Calculated properties

| Crystal | Case | Method | Remark | ¹⁷O C_Q [MHz] | Asymmetry η_Q of the quadrupole coupling tensor |
|---|---|---|---|---|---|
| amorphous InGaZnO4 (cooled at 3 K/ps) | O atom (bonded to 1 In, 1 Ga and 1 Zn; 2.68 Å from the defect) at an O vacancy holding two H (charge 0; as two H on metals; the missing O was bonded to 3 In and 1 Zn; nearest metals Zn at 1.9 Å, In at 2.2 Å, In at 2.2 Å, In at 2.3 Å and Ga at 3.1 Å) | r²SCAN | such values missed their lab check; a learned potential made the glass | 4.95 | 0.22 |